DFT results

Task: estimate the HSE06 result for Li7O2N (R3m, rhombohedral).
Answer: calculated band gap 3.3 eV